Computed values

| compound | system | method | remark | ruthenium 3d5/2 electron binding energy below the Fermi level after calibration against a single experimental peak [eV] |
|---|---|---|---|---|
| bare RuAl(110) | surface Ru atom (bonded to 6 Al and 4 Ru, and to C and Mg of the adsorbate; 0.2 Å above the adsorbate-free surface's top heavy atom; one of 2 alike) beside intact adsorbed MgCp2, coverage 1.00 per nm² | r²SCAN ΔSCF on r²SCAN+rVV10 geometries | its lab check passed, but had no case like this; partly dissociated, with a bond stretched by over 18%; its calibration, in a metal, may not carry over; at best metastable, as a reacted form is lower | 278.81 |